Simulation summary

At the DFT (r2SCAN) level, Pt on Ti's site in rutile TiO2 (P42/mnm) (net spin 0 μB at charge 0 and 1 μB at charge -1) (remark: depends on the cell's size; the host also self-traps holes; such energies were too low in their lab check) shows a vertical emission energy for recombination of a valence band hole with the defect in charge state -1 of 1.51 eV.